Simulation summary

Cl/Ru(0001) at a coverage of 11.9 atoms/nm², recoil ejection of Cl from the surface, kick along the outward normal to the Cl atom, which has 1 Cl-Ru bond to the surface and is outermost, 0.76 nm² cell at 0 K | PBEsol on r2SCAN geometries (remark: the same calculation in r2SCAN missed its lab check on differences between elements' cohesive energies) | single-point removal energy of neutral Cl with no geometry optimization: 3.25 eV
wurtzite-structure Al$_{0.67}$Sc$_{0.33}$N with 8.33% of its cation sites occupied by B, (0001) film at -1% biaxial strain, one quasi-random Al28Sc16B4N48 cell, uniform polarization reversal through the layered hexagonal structure | r2SCAN+rVV10 | spontaneous polarization P$_s$ (half the switched charge along c): 105.1 μC/cm² | mean anion displacement between the two polarization states, relative to the cations: 0.973 Å | effective charge per anion over the polarisation reversal path: -3.00 e